DFT results

ZrO<sub>2</sub> (Pca2₁), epitaxial constraint: polar phase (001), biaxial strain +2%, orientation chosen by lowest energy for this phase by RPA@r2SCAN on r2SCAN+rVV10 geometries (remark: not checked against measurements) -> total energy difference with respect to the Pca2_1 ferroelectric film -14.8 meV per formula unit
monoclinic (P21/c) HfO2 with Ba on 3.12% of the cation sites and compensating vacancies on 1.56% of the O sites, clamped to the polar phase's (001) plane at -3% biaxial strain, in its own lowest orientation, one quasi-random Hf31BaO63 cell by PBEsol (remark: not checked against measurements) -> total energy difference with respect to the Pca2_1 ferroelectric film -35.4 meV per formula unit
vacancy-compensated Ca-doped ZrO<sub>2</sub> in the antipolar Pbca structure, 3.12% Ca on cation sites, 1.56% V_O on O sites, on a (001) polar-phase template at -1% epitaxial strain, in its own energetically favored orientation, one Zr<sub>31</sub>CaO<sub>63</sub> quasirandom configuration by r2SCAN+rVV10 (remark: not checked against measurements) -> total energy difference with respect to the Pca2_1 ferroelectric film -17.0 meV per formula unit
tetragonal polymorph of HfO<sub>2</sub> (P42/nmc), epitaxial constraint: polar phase (001), biaxial strain -2%, orientation chosen by lowest energy for this phase by r2SCAN+rVV10 (remark: this method missed its lab check) -> total energy difference with respect to the Pca2_1 ferroelectric film 74.9 meV per formula unit
O-deficient, Sc-doped monoclinic ZrO<sub>2</sub> (P21/c), 6.25% of cation sites holding Sc and 1.56% of O sites empty for charge neutrality, on a (001) polar-phase template at 0% epitaxial strain, in its own energetically favored orientation, one Zr<sub>30</sub>Sc<sub>2</sub>O<sub>63</sub> quasirandom configuration by r²SCAN (remark: not checked against measurements) -> total energy difference with respect to the Pca2_1 ferroelectric film -42.9 meV per formula unit
HfO<sub>2</sub> + 6.25 at.% Ti (cation basis), orthorhombic Pbca, antipolar, on a (111) polar-phase template at +3% epitaxial strain, in its own energetically favored orientation, one Hf<sub>30</sub>Ti<sub>2</sub>O<sub>64</sub> quasirandom configuration by r2SCAN+rVV10 (remark: not checked against measurements) -> total energy difference with respect to the Pca2_1 ferroelectric film 14.9 meV per formula unit
yttrium-doped Hf<sub>0.5</sub>Zr<sub>0.5</sub>O<sub>2</sub> in the polar Pca2_1 phase, Y on 6.25% of cation sites with compensating V_O on 1.56% of O sites, on a (111) polar-phase template at 0% epitaxial strain, in its own energetically favored orientation, one Hf<sub>15</sub>Zr<sub>15</sub>Y<sub>2</sub>O<sub>63</sub> quasirandom configuration by r²SCAN (remark: not checked against measurements) -> total energy difference with respect to the Pca2_1 ferroelectric film 0.0 meV per formula unit
O-deficient orthorhombic Pca2_1 HfO<sub>2</sub> with uncompensated vacancies on 1.56% of the O sites, sharing the in-plane lattice of the polar phase's (111) film at 0% biaxial strain, in the orientation where its own energy is lowest, Hf<sub>32</sub>O<sub>63</sub> computational cell by r2SCAN+rVV10 (remark: not checked against measurements) -> total energy difference with respect to the Pca2_1 ferroelectric film 0.0 meV per formula unit
monoclinic (P21/c) Hf0.5Zr0.5O2 with Ce on 6.25% of the cation sites, clamped to the polar phase's (111) plane at 0% biaxial strain, in its own lowest orientation, one quasi-random Hf15Zr15Ce2O64 cell by PBEsol (remark: not checked against measurements; the monoclinic phase is strongly distorted) -> total energy difference with respect to the Pca2_1 ferroelectric film 36.5 meV per formula unit
vacancy-compensated Mg-doped HfO<sub>2</sub> in the antipolar Pbca structure, 3.12% Mg on cation sites, 1.56% V_O on O sites, on a (001) polar-phase template at +1% epitaxial strain, in its own energetically favored orientation, one Hf<sub>31</sub>MgO<sub>63</sub> quasirandom configuration by r²SCAN (remark: not checked against measurements) -> total energy difference with respect to the Pca2_1 ferroelectric film -15.8 meV per formula unit
gallium-doped Hf<sub>0.5</sub>Zr<sub>0.5</sub>O<sub>2</sub> in the polar Pca2_1 phase, Ga on 6.25% of cation sites with compensating V_O on 1.56% of O sites, on a (001) polar-phase template at +2% epitaxial strain, in its own energetically favored orientation, one Hf<sub>15</sub>Zr<sub>15</sub>Ga<sub>2</sub>O<sub>63</sub> quasirandom configuration by r2SCAN+rVV10 (remark: not checked against measurements) -> total energy difference with respect to the Pca2_1 ferroelectric film -12.8 meV per formula unit
O-deficient, Ca-doped monoclinic Hf<sub>0.5</sub>Zr<sub>0.5</sub>O<sub>2</sub> (P21/c), 3.12% of cation sites holding Ca and 1.56% of O sites empty for charge neutrality, on a (111) polar-phase template at +3% epitaxial strain, in its own energetically favored orientation, one Zr<sub>16</sub>Hf<sub>15</sub>CaO<sub>63</sub> quasirandom configuration by r²SCAN (remark: not checked against measurements) -> total energy difference with respect to the Pca2_1 ferroelectric film -46.1 meV per formula unit
Ge-doped tetragonal Hf<sub>0.5</sub>Zr<sub>0.5</sub>O<sub>2</sub> (P42/nmc) with 6.25% of the cation sites substituted, on a (001) polar-phase template at +2% epitaxial strain, in its own energetically favored orientation, one Hf<sub>15</sub>Zr<sub>15</sub>Ge<sub>2</sub>O<sub>64</sub> quasirandom configuration by r2SCAN+rVV10 (remark: this method missed its lab check; the tetragonal cell is distorted, and is tetragonal only on average) -> total energy difference with respect to the Pca2_1 ferroelectric film -6.7 meV per formula unit
vacancy-compensated Sr-doped ZrO<sub>2</sub> in the antipolar Pbca structure, 3.12% Sr on cation sites, 1.56% V_O on O sites, on a (111) polar-phase template at 0% epitaxial strain, in its own energetically favored orientation, one Zr<sub>31</sub>SrO<sub>63</sub> quasirandom configuration by HSE06 on r2SCAN+rVV10 geometries (remark: not checked against measurements) -> total energy difference with respect to the Pca2_1 ferroelectric film -6.8 meV per formula unit
vacancy-compensated Al-doped Hf<sub>0.5</sub>Zr<sub>0.5</sub>O<sub>2</sub> in the antipolar Pbca structure, 6.25% Al on cation sites, 1.56% V_O on O sites, on a (111) polar-phase template at +1% epitaxial strain, in its own energetically favored orientation, one Hf<sub>15</sub>Zr<sub>15</sub>Al<sub>2</sub>O<sub>63</sub> quasirandom configuration by LDA (remark: not checked against measurements) -> total energy difference with respect to the Pca2_1 ferroelectric film -1.5 meV per formula unit
Ce-doped tetragonal ZrO<sub>2</sub> (P42/nmc) with 6.25% of the cation sites substituted, on a (111) polar-phase template at -3% epitaxial strain, in its own energetically favored orientation, one Zr<sub>30</sub>Ce<sub>2</sub>O<sub>64</sub> quasirandom configuration by r2SCAN+rVV10 (remark: this method missed its lab check; the tetragonal cell is distorted, and is tetragonal only on average) -> total energy difference with respect to the Pca2_1 ferroelectric film -36.8 meV per formula unit